{"compound": "rhombohedral AlYN2", "space_group": "R-3m, No. 166", "method": "PBEsol", "frequency of the lowest Γ-point optical mode (negative values denote imaginary frequencies) [cm-1]": 168.1, "mean high-frequency relative permittivity": 8.208, "directionally averaged long-wavelength refractive index": 2.865, "Δn (n_e − n_o)": 0.057}
{"compound": "monoclinic AlIn5P6", "space_group": "Cm, No. 8", "system": "ε_[001] = +1.5%, uniaxial", "method": "r2SCAN+D3(BJ)", "effective mass of electrons [m₀]": 0.10}
{"compound": "HfCoNiSi2", "space_group": "I-4m2", "system": "+0.75% biaxial strain in the (100) plane", "method": "PET-OMat-S (machine-learned potential)", "volume per atom [Å3/atom]": 13.5}
{"compound": "cuprite (Cu2O)", "system": "ε_[001] = -1.5%, uniaxial", "expt.": "unstrained Cu2O (Pn-3m): band gap 2.1 eV (298 K)", "method": "HSEsol", "calculated lowest direct bandgap [eV]": 1.866}
{"compound": "trigonal AuAsPF", "space_group": "P3m1, No. 156", "system": "cell parameters taken from AuSbPF", "method": "PBE+D3(BJ)", "⟨d_NN⟩ [Å]": 2.328, "As-site bond length averaged over the 4 nearest neighbours [Å]": 2.382}
{"compound": "tetragonal ZrCoP2", "space_group": "P4/nmm, No. 129", "method": "PBE", "density [g/cc]": 6.114, "⟨d_NN⟩ [Å]": 2.440, "lattice parameter a [Å]": 3.596, "c [Å]": 8.912, "Co-site bond length averaged over the 8 nearest neighbours [Å]": 2.391}
{"compound": "trigonal ordered Cd0.5Hg0.5Se", "space_group": "P3m1, No. 156", "system": "(11-20) plane strained biaxially by -1.5%", "method": "PET-MAD-S 1.6 (machine-learned potential)", "frequency of the lowest Γ-point optical mode (negative values denote imaginary frequencies) [cm-1]": 22.14}
{"compound": "pyrite-type ZnSe2", "system": "uniaxial [110] strain of -3%, laterally clamped", "method": "PET-OMat-S (machine-learned potential)", "E_strain [meV per atom]": 6.108, "uniaxial normal stress (compression negative) [GPa]": -3.146}
{"compound": "tetragonal Zr3Si5C8", "space_group": "P-4, No. 81", "system": "(100) plane strained biaxially by +0.5%", "method": "LDA", "remark": "doubtful: the gap is so narrow that the bands may be inverted", "hole effective mass (harmonic mean over directions) [m₀]": 0.685}
{"compound": "orthorhombic W2O3S3", "space_group": "Cmm2, No. 35", "method": "r2SCAN", "remark": "doubtful: it includes the strain energy of another functional's geometry", "enthalpy of formation [eV per atom]": -1.17}
{"compound": "trigonal ordered SnS1.5Se0.5", "space_group": "P3m1, No. 156", "method": "rVV10", "volume per atom [Å3/atom]": 24.2}
{"compound": "zinc blende Si0.5Sn0.5", "system": "ε_[111] = +2%, uniaxial", "method": "GFN1-xTB (tight binding)", "E_strain [meV per atom]": 2.666, "uniaxial normal stress (compression negative) [GPa]": 1.617}
{"compound": "cubic Co2FeGe", "space_group": "Fm-3m, No. 225", "system": "cell parameters taken from FeCo2In", "method": "PBEsol", "calculated energy band gap [eV]": 0.00}
{"compound": "rhombohedral MgB2ZrO6", "space_group": "R-3, No. 148", "method": "MACE-MPA-0 (machine-learned potential)", "Voigt–Reuss–Hill shear modulus [GPa]": 72.44, "isotropic Young's modulus in the Voigt–Reuss–Hill (VRH) scheme [GPa]": 183.5, "C11 [GPa]": 288.5, "C12 [GPa]": 95.28, "C13 [GPa]": 70.54, "C33 [GPa]": 173.2}
{"compound": "orthorhombic GaB3N3Sb", "space_group": "Pmm2, No. 25", "method": "PBE+D3(BJ)", "density [g/cc]": 3.030, "⟨d_NN⟩ [Å]": 1.563, "lattice parameter a [Å]": 2.625, "lattice parameter b [Å]": 6.646, "c [Å]": 8.353, "average distance from the Ga site to its first coordination shell [Å]": 2.001}
{"compound": "rhombohedral PbGe4Se3Te2", "space_group": "R3m, No. 160", "system": "(0001) plane strained biaxially by -1.2%", "method": "optB88-vdW", "effective mass of electrons [m₀]": 0.22}
{"compound": "MgZn2O3", "space_group": "P-3m1", "system": "at 3 GPa", "method": "PBE+D4", "ε_s": 19.0}
{"compound": "YTlBr4", "space_group": "Cmmm", "system": "+2.25% uniaxial strain along [001], other dimensions held", "method": "PBEsol", "⟨d_NN⟩ [Å]": 2.845, "shortest center-to-vertex distance in the Br coordination polyhedron [Å]": 2.724, "first-shell Br bond distance (max.) [Å]": 2.842}
{"compound": "Bi2Te3", "system": "2D sheet, in-plane strain: +1.5%, biaxial", "method": "HSE06+D4", "calculated lowest direct bandgap [eV]": 1.718}
{"compound": "pyrite-type NiAs2", "space_group": "Pa-3", "method": "r2SCAN", "DOS near E_F (about ±0.4 eV) [states/eV per atom]": 0.248}
{"compound": "monoclinic CrHf2N3", "space_group": "C2/c, No. 15", "method": "LDA", "DOS near E_F (about ±0.4 eV) [states/eV per atom]": 0.438, "spin polarization near the Fermi level [%]": -0.55, "highest spin magnetic moment among all atomic sites [μ_B]": 1.824}
{"compound": "orthorhombic PtTi2Ba4O10", "space_group": "Cmce, No. 64", "system": "ε_[010] = +1%, uniaxial", "method": "PBEsol", "remark": "doubtful", "effective mass of electrons [m₀]": 1.60}
{"compound": "SnS2", "system": "2D sheet, in-plane strain: +0.75%, biaxial", "method": "PBEsol", "calculated lowest direct bandgap [eV]": 1.797}
{"compound": "Al3PAs2", "space_group": "I-4m2", "system": "-1.5% uniaxial strain along [100]", "method": "HSE06@PBE", "calculated lowest direct bandgap [eV]": 2.462}